Computed values

We ran DFT-HSE06 on MgCd5SeTe5 [Pm] and found that its calculated largest energy gap near the Fermi level is 1.659 eV and its calculated occupied-unoccupied gap is 1.659 eV.

We ran DFT (LDA) on beryllium mercury sulfide (BeHgS2) [P-4m2] and found that its calculated largest energy gap near the Fermi level is 0.983 eV and its calculated occupied-unoccupied gap is 0.983 eV.